Simulation summary

Sr<sub>2</sub>ZnGeN in P2<sub>1</sub>/m, no. 11, (010) surface, d<sub>slab</sub> = 9.4 Å by DFT (PBEsol) -> electron work function 3.22 eV
NbPt<sub>6</sub>Ni<sub>2</sub> in C2/m, no. 12, (100) surface, d<sub>slab</sub> = 5.5 Å by DFT (r2SCAN) -> electron work function 5.13 eV
TiPd<sub>2</sub>Sn in I4/mmm, no. 139, (100) surface, d<sub>slab</sub> = 6.4 Å by hybrid DFT (HSE06) -> electron work function 4.35 eV
AgSn in I4/m, no. 87, (100) surface, d<sub>slab</sub> = 10.6 Å by DFT (PBEsol) -> electron work function 4.34 eV